bare W(110) surface relative to amorphous SiO2 with 4.1 OH nm⁻², initial uptake of HfI4 after the inhibitor (dimethylamino)trimethylsilane (100 Pa; a layer with a one-molecule gap in each cell wherever it stays), 10 Pa precursor partial pressure by transition-state theory on r2SCAN+rVV10 (no better than guessing on published processes) (remark: this method missed its lab check on sticking probabilities; first steps on ideal surfaces, not a film's selectivity; one patch of a glass that a learned potential made; the reference surface relaxed to a lower form; the slab has a lower form; this approach missed its lab check on selectivity; uptake on SiO2 may be too high; uptake on W(110) may be too high) -> log10(R_W(110)/R_SiO2) for uptake at 150 °C 4.3, log10(R_W(110)/R_SiO2) for uptake at 250 °C 4.5
NiAl (Pm-3m), free-standing 3.04 nm thick (110) film, 15 atomic layers, with 8.6 H atoms/nm² adsorbed in an ordered layer on the top face by DFT-r2SCAN -> H height above the topmost atom of the film 0.90 Å, closest contact distance from adsorbed hydrogen to any nickel atom 1.71 Å, closest contact distance from adsorbed hydrogen to any aluminum atom 2.04 Å
gaseous [W(OH)5]2 by ωB97M-V//PBE0-D3(BJ) (remark: a ground state's spin is unsure) -> spin multiplicity of the ground state 3
the reaction W((CH3)3CN)2(N(CH3)2)* → W((CH3)3CN)(N(CH3)2)* + (CH3)3CN* on Si-terminated tetragonal WSi2(112) by RPBE//rev-vdW-DF2 -> activation energy from the adsorbed reactant 0.96 eV
the reaction CH2N* → HCN* + H* on Mo/Si-terminated tetragonal MoSi2(110) by harmonic transition-state theory on RPBE//rev-vdW-DF2 -> log10 of the forward rate coefficient in s⁻¹ at 200 °C 3.0, log10 of the forward rate coefficient in s⁻¹ at 300 °C 4.8, log10 of the forward rate coefficient in s⁻¹ at 400 °C 6.0, log10 of the reverse rate constant in s⁻¹ at 300 °C, per site at unit coverages 6.4
amorphous In-Ga-Zn oxide (In:Ga:Zn = 2:1:1), Ga atom (neighbours O at 1.87, 1.92, 1.96 and 2.07 Å; nearest metal Zn at 2.94 Å; 1.86 Å from the defect) with the most spin in its sphere at an O vacancy (charge +1; the missing O was bonded to 1 In, 2 Ga and 1 Zn; nearest metals Ga at 1.8 Å, Ga at 1.9 Å, In at 2.2 Å, Zn at 2.2 Å and In at 3.7 Å) by DFT-r2SCAN (remark: a learned potential made the glass; this form is never the stable one in HSE06) -> s-projected atomic spin population (PAW sphere) 0.032 electrons, α minus β p-electron population in the atom's PAW sphere 0.046 electrons, atomic d spin population ρ_d within the PAW radius 0.011 electrons
amorphous SiCN:H dielectric whose H atomic fraction is 39% (represented by Si36N22C28H54), reaction Si-N + H2S → Si-SH + H-N of one molecule with one Si-N bond, at one 1.71 Å bond chosen for a low-lying TS, where the attacked Si has 4 N neighbors and the leaving N has 1 H and 2 Si, at 112° and 127° to the bond by rev-vdW-DF2 on r2SCAN+rVV10 geometries (remark: the same calculation in r2SCAN+rVV10 missed its lab check on reaction energies; the glass is a bond-switching model; the attacked bond doesn't fully break; the product is barely a minimum) -> ΔE_rxn (vs. free molecule + empty glass, negative = favourable) 0.17 eV
amorphous InGaZnO4 with 6.9 OH per nm², band of the O-H stretch of weakly hydrogen-bonded OH bonded to Ga (one mode per cell), 1.2 nm² cell by r2SCAN+rVV10 (remark: one small patch, and a learned potential made the glass) -> average length of the bonds undergoing the stretching vibration 0.969 Å, Cartesian interatomic force constant along the bond 47.0 eV/Å², hydrogen-bonded H···O separation 2.22 Å
amorphous In-Ga-Zn-O (In:Ga:Zn = 1:3:2), O atom (bonded to 2 Ga and 1 Zn at 1.86 to 2.04 Å), sample 4, generated by quenching, no defect introduced by LAK on r2SCAN geometries (remark: such values missed their lab check; a learned potential made the glass) -> nuclear quadrupole coupling constant C_Q of ¹⁷O -5.88 MHz
structurally rearranged amorphous SiO2 carrying free OH groups after adsorbing 4.1 HF molecules per square nanometer, 1.45 nm² supercell by r2SCAN+rVV10 (remark: a rebuilt layer, which a real surface needn't reach; from a provisional projection; one patch of a glass that a learned potential made) -> average ICOHP of the H-O bonds for added H coordinated to 1 O -9.30 eV, mean ICOBI per H–O bond, added H with 1 O neighbors 0.76
fluorine-terminated m-HfO2(001) with a bridging F density of 7.6 nm⁻², Si atom (in C3H9Si; bonded to 3 C, and to O of the surface) of reacted SiMe3Cl (split into C3H9Si (on O) and Cl (on Hf)), surface coverage 0.95 nm⁻² by r2SCAN ΔSCF on r2SCAN+rVV10 geometries (remark: not checked against measurements; one of several forms of this termination; the surface is metastable, as it has a lower form; other products may be lower) -> Si 2p3/2 core-level shift with respect to Si bound to 3 C and Cl in gaseous trimethylchlorosilane -0.52 eV, initial-state part of the Si 2p3/2 shift (relative to Si bonded to 3 C and Cl in gaseous SiMe3Cl) 0.48 eV, final-state (screening) part of the Si 2p3/2 shift (relative to Si bonded to 3 C and Cl in gaseous SiMe3Cl) -1.00 eV
LuAgPb (P-62m), r2SCAN structure by r2SCAN+SOC + Boltzmann transport with a constant mean free path (remark: the same calculation in r2SCAN missed its lab check; so anisotropic that a polycrystal's value can lie far from the mean) -> apparent carrier concentration from the magnitude of the mean Hall coefficient at 295 K 0.506 ×10²² cm⁻³, Hall mobility per nm of mean free path at 295 K 1.26 cm²/Vs